Computed values

1. InScO3 (R32): GGA-PBEsol cell parameter a 5.408 Å, cell length c 14.47 Å
2. AlIn2GaAs2P2 (Cmm2): r²SCAN energy of mixing ΔE_mix (reference states: AlIn2GaAs4 and AlIn2GaP4, both in space group P-42m) 6.600 meV atom⁻¹
3. Hf2TiCN2 (P3m1), neutral vacant hafnium site (next to 6 N), 24-atom cell: r²SCAN mean outward displacement of first-shell atoms from the defect site 0.116 Å, max. displacement of host atoms 0.121 Å
4. InAl3O6 (R3), neutral vacant indium site, 40-atom cell: GGA-PBEsol net spin magnetisation per cell 2.999 μB, largest atomic spin magnetic moment 0.421 μB